Simulation summary

crystal & case & functional & remark & result \\
\hline
CH$_4$ on amorphous SiO$_2$ with 4.1 Si-CH$_3$ groups/nm² & coverage 0.69 per nm², intact & r2SCAN+rVV10 & one small patch, and a learned potential made the glass & energy cost of deforming the surface to its adsorbed geometry 0.00 eV; adsorbate deformation energy 0.00 eV; E$_{int}$ between the deformed adsorbate and surface -0.20 eV; nonlocal dispersion contribution to the adsorption energy -0.13 eV; ZPE change on adsorption 0.02 eV; maximum harmonic frequency of the adsorbate 3145 1/cm \\
amorphous Si3N4 with 4.3 NH2 and 4.3 NH per nm² & reaction N-H* + Ru(EtCp)(dmpd) → N-Ru(dmpd)* + EtCpH (Ru(EtCp)(dmpd) = (2,4-dimethylpentadienyl)(ethylcyclopentadienyl)ruthenium), 1.16 nm² cell, gas at 10 Pa & transition-state theory on ωB97M-V//r2SCAN+rVV10 & r2SCAN+rVV10 missed its lab check on sticking probabilities; crowded by its periodic images; its edge-sharing tetrahedra may be unusually reactive; one patch of a glass that a learned potential made; the slab has a lower form; with estimated vibrations & log10 of the rate constant from the adsorbed state in s⁻¹ at 250 °C -11.6 \\